| formula | space group | system | functional | remark | result |
|---|---|---|---|---|---|
| tetragonal Ir-Co-Ga compound IrCoGa$_{2}$(1 1 0) slab | P4/mmm, No. 123 | slab thickness = 6.3 Å | HISS | doubtful: it includes the strain energy of another functional's geometry | E$_{surf}$ 1.1 J/m² |
| Ti3VC3 | Cmcm | (001) surface, 6.5 Å film | PET-MAD-S 1.6 (machine-learned potential) | - | E$_{surf}$ 2.0 J/m² |
| orthorhombic Ta-Ru-Co compound Ta$_{2}$Ru$_{3}$Co$_{3}$ | Pmm2, No. 25 | Ni$_\text{Co}$ (site 1 of 2), 1 of 12 replaced | r²SCAN | - | a 3.755 Å; lattice constant b 5.321 Å; unit-cell edge length c 5.289 Å; mean dopant-site bond length (CN = 12) 2.637 Å; per-atom volume change ΔV/V$_{0}$ 0.071 % |
| tetragonal Pd-Ni compound Pd$_{5}$Ni | P4/mmm, No. 123 | - | HISS | - | total magnetic moment per atom 0.5 μB/atom |
| tetragonal ordered Ta$_{0.625}$Nb$_{0.375}$(1 1 0) slab | P4/mmm, No. 123 | slab thickness = 7.0 Å | PET-OMAD-S (machine-learned potential) | - | E$_{surf}$ 2.3 J/m² |
| monoclinic calcium magnesium niobium oxide (CaMg$_{4}$NbO$_{6}$) | C2/m, No. 12 | - | r²SCAN | - | E$_{form}$ -2.6 eV atom⁻¹ |
| rhombohedral ordered ZnS$_{0.75}$Te$_{0.25}$(11$\bar{2}$0) slab | R3m, No. 160 | slab thickness = 7.8 Å | PBEsol | - | E$_{surf}$ 0.3 J/m² |
| Mg2Zn4Se3Te3 | Cm | I substituting for Te (next to 4 Zn), 1 in 9 | HSE06 | doubtful | substitutional energy 1.7 eV |
| tetragonal titanium niobium boride (TiNb$_{2}$B$_{2}$) | P4/mbm, No. 127 | (1 0 0)-oriented surface, slab thickness = 12.2 Å | r²SCAN | - | workfunction 3.6 eV |
| monoclinic ZrSnS$_{2}$Se$_{2}$ | C2/m, No. 12 | atomically thin sheet, thickness of 3 layers | r2SCAN-L | - | ionization potential (IP) 6.3 eV |
| orthorhombic ordered In$_{0.875}$Ga$_{0.125}$P$_{0.5}$As$_{0.5}$ | Pmm2, No. 25 | P$_\text{i}^{0}$, 32-atom simulation cell, with respect to the elemental phases | LDA | doubtful: it includes the strain energy of another functional's geometry | E$_{f}$ 2.3 eV |
| orthorhombic ordered Si$_{1.5}$Ge$_{0.5}$C | Pmn2$_{1}$, No. 31 | - | PBEsol | - | DOS within ~0.4 eV of E$_{F}$ 0.138 states/eV per atom |